DFT results

non-polar orthorhombic (Pbcn) Hf0.5Zr0.5O2 with Y on 6.25% of the cation sites and F on 3.12% of the anion sites, stress-free, one quasi-random Hf15Zr15Y2O62F2 cell; HSE06 on r²SCAN+rVV10 geometries (remark: not checked against measurements); highest occupied state relative to that of the ferroelectric Pca2_1 phase (anion alignment) -0.33 eV; conduction-band offset relative to the polar Pca21 phase (anion-aligned) 0.21 eV
clean Si-Co-Si trilayer-terminated CoSi₂(111), Si atom (bonded to 2 H, and to Co and Si of the surface) of intact adsorbed SiH2, surface concentration Γ = 0.91 nm⁻²; r²SCAN on r²SCAN+rVV10 geometries; Si Bader charge (ground state) 1.46 e; QTAIM charge of Si in the presence of the core hole, including the hole's charge 0.32 e; adsorbate Bader electron gain in the core-hole state (overstates charge transfer) 1.46
Sc-doped wurtzite AlN with Sc on 50% of cation sites, confined to alternate (0001) planes, no external stress, supercell composition Al₂₄Sc₂₄N₄₈; r2SCAN meta-GGA (remark: the same calculation in r2SCAN+rVV10 missed its lab check; functionals disagree widely); kt² 13.2 %
SiH(CH₃)₂ on Ir(111); r²SCAN+rVV10//rev-vdW-DF2 (remark: the same calculation in rev-vdW-DF2 missed its lab check; some starts fell apart, so it may be short-lived); formation energy E_f with respect to gaseous CH₄, SiH₄ and H₂ -1.03 eV
tetragonal (P42/nmc) ZrO2 with N on 1.56% of the anion sites and F on 1.56% of the anion sites, no external stress, supercell composition Zr₃₂O₆₂NF; DFT (PBEsol) (remark: not checked against measurements); theoretical band-gap energy (counting any defect levels) 3.64 eV
SiF₃I(a) → SiF₃(a) + I(a) step on the C49-TiSi₂(021) slab terminated by Si (bulk cell with a < c < b); optB88-vdW//rev-vdW-DF2 (remark: the same calculation in rev-vdW-DF2 missed its lab check); activation barrier relative to the adsorbed reactant 0.30 eV; TS energy vs. gas-phase reactant -0.10 eV
amorphous oxide of In and Ga in the atomic ratio 2:1, O atom (bonded to 2 In and 2 Ga at 1.86 to 2.49 Å), pristine structure from quench run 1; LAK on r²SCAN geometries (remark: such values missed their lab check; a learned potential made the glass; the sign means little, as η is near 1); oxygen-17 quadrupolar coupling C_Q -3.75 MHz
substitutional Al on the Ti site in the TiN(111)/m-HfO₂(001)/TiN(111) metal–insulator–metal stack, first atomic layer on the electrode side of interface 1, site bound to 1 Hf, 3 N and 1 O, 6.3×10¹³ defects/cm²; LAK (remark: one site in one model); Bader charge of the Al atom 1.21 e